{"compound": "hydroxylated α-cristobalite SiO2(101) (single silanols, 4.9 OH/nm²)", "system": "reaction In-O-H* + Zr(NMe2)4 → In-O-Zr(NMe2)3* + HNMe2 (next cycle's ligand exchange; following O-H* + InMe3 → O-InMe2* + CH4 and then O-InMe2* + H2O → O-InMe(OH)* + CH4 and then O-InMe(OH)* + H2O → O-In(OH)2* + CH4; the grafted In is bonded to one O and one OH of the surface), calculated in a cell of 1.63 square nanometers", "method": "transition-state theory on HSE06-D3(BJ)//r²SCAN+rVV10", "remark": "r2SCAN+rVV10 missed its lab check on barriers; a barrierless path may exist; a lower path may exist; the products lie above the transition state; the starting surface has a lower form", "base-10 log of the elementary-step rate constant, in s⁻¹, from the adsorbed initial state at 100 °C": 7.0, "base-10 log of the elementary-step rate constant, in s⁻¹, from the adsorbed initial state at 200 °C": 7.9, "base-10 log of the elementary-step rate constant, in s⁻¹, from the adsorbed initial state at 300 °C": 8.6, "base-10 log of the elementary-step rate constant, in s⁻¹, from the adsorbed initial state at 400 °C": 9.0}